DFT results

With PET-OMAD-S (machine-learned potential), we obtain for Y2ScRh3 (space group P4/mmm) a formation energy of -0.86 eV per atom.